DFT results

At the N12 level, Ag<sub>5</sub>CuHf<sub>6</sub> (Cmm2, orthorhombic) shows a ΔH<sub>f</sub> of -0.07 eV per atom.